GGA-PBEsol gives Y2S2Te in P-3m1 a directional harmonic mean hole mass ⟨1/mh*⟩⁻¹ of 0.356 m0, a shear modulus (VRH average) of 25.04 GPa, an aggregate Young's modulus Y (VRH) of 66.74 GPa, a C11 of 93.95 GPa and a C12 of 59.30 GPa.